| formula | symmetry | case | method | result | experiment |
|---|---|---|---|---|---|
| tetragonal Bi2O2Se (bismuth oxyselenide) | I4/mmm, #139 | at 2.5 GPa | PBEsol | isotropic shear modulus μ (Hill approximation) 41.58 GPa; VRH Young's modulus 109.6 GPa; stiffness matrix element C11 178.6 GPa; stiffness matrix element C12 90.79 GPa; stiffness matrix element C13 58.00 GPa | Bi2O2Se (I4/mmm) at ambient pressure: Young's modulus = 59.9 GPa |
| trigonal Mo2Ru3Ni | P3m1, #156 | - | PET-OMat-S (machine-learned potential) | isotropic shear modulus μ (Hill approximation) 99.52 GPa; VRH Young's modulus 263.5 GPa; stiffness matrix element C11 369.5 GPa; stiffness matrix element C12 204.4 GPa; stiffness matrix element C13 166.6 GPa; stiffness matrix element C33 431.5 GPa | - |